Calculated properties

Q: What does WC give for a two-dimensional (2D) nanosheet of SnPbSSe (remark: doubtful: it includes the strain energy of another functional's geometry)?
A: The E$_{mix}$ (reference: Sn$_2$SSe and Pb$_2$SSe sheets of the same type) is -0.601 meV atom⁻¹.